HSE06 on r2SCAN geometries predicts that an In atom (bonded to 6 O; 3.94 Å from the defect) at an O vacancy holding one H (charge +1; as H on metal; the missing O was bonded to 3 In and 1 Zn; nearest metals In at 2.1 Å, In at 2.2 Å, In at 2.5 Å, Zn at 2.7 Å and In at 3.6 Å) in a-InZnO (In:Zn = 2:1) (remark: such values missed their lab check, which had only other elements; a learned potential made the glass; includes a lasting rearrangement of the glass) has a nuclear quadrupole interaction constant C_Q(¹¹⁵In) of 190 MHz. r²SCAN predicts that an In atom (bonded to 6 O; 3.83 Å from the defect) (the higher in coupling of 2 such) at an O vacancy holding one H (charge +1; as H on metal; the missing O was bonded to 2 In and 1 Zn; nearest metals Zn at 1.9 Å, In at 2.2 Å, In at 2.6 Å, Zn at 2.7 Å and In at 3.3 Å) in a-InZnO (In:Zn = 5:1) (remark: such values missed their lab check, which had only other elements; a learned potential made the glass; includes a lasting rearrangement of the glass) has a nuclear quadrupole interaction constant C_Q(¹¹⁵In) of 259 MHz and a quadrupole asymmetry parameter η of 0.34. LAK on r2SCAN geometries predicts that an In atom (bonded to 6 O; 3.92 Å from the defect) at interstitial H (charge +1; as a hydroxyl; nearest metals Ga at 2.4 Å, Ga at 2.6 Å, In at 2.7 Å, Ga at 2.8 Å and Ga at 3.0 Å) in amorphous In-Ga-Zn oxide (In:Ga:Zn = 2:3:1) (remark: such values missed their lab check, which had only other elements; a learned potential made the glass) has a nuclear quadrupole interaction constant C_Q(¹¹⁵In) of -188 MHz.